Simulation summary

intermetallic LaCu₂ (0001) (space group P6/mmm) / PBE / γ_surf 1.02 J/m2
calcium dysprosium silicide Ca₂DySi₃ (space group Pnma), (301) surface plane / r2SCAN / γ_surf 1.08 J/m2
intermetallic BaAl₄ (112) (space group I4/mmm) / r2SCAN / γ_surf 0.78 J/m2
Mo₅SiB₂ (molybdenum borosilicide) (space group I4/mcm), (110) surface plane / r²SCAN+rVV10 / γ_surf 3.39 J/m2
intermetallic CaAu₂ (011) (space group Imma) / PBE / γ_surf 0.59 J/m2
intermetallic YScPd₂ (111) (space group Fm-3m) / r²SCAN+rVV10 / γ_surf 1.53 J/m2
NiAs-type PbPt (10-10) / r²SCAN+rVV10 / γ_surf 0.97 J/m2
BaPtGe (space group P213), (110) surface / r²SCAN+rVV10 / γ_surf 1.01 J/m2